formula & case & functional & remark & Gibbs energy of reaction at 25 °C [kJ/mol] \\
\hline
aqueous reaction HF + H4O7Si4 (SMILES O[Si]12O[SiH]3O[SiH](O[SiH](O3)O1)O2) → H3FO6Si4 (SMILES F[Si]12O[SiH]3O[SiH](O[SiH](O3)O1)O2) + H2O & purely implicit solvation in pure water, undissociated molecules at 1 M & DLPNO-CCSD(T)/CBS//B3LYP-D4 plus ωB97M-V/SMD solvation & checked against only a few measurements; the continuum hydrates HF too weakly & -19.1 \\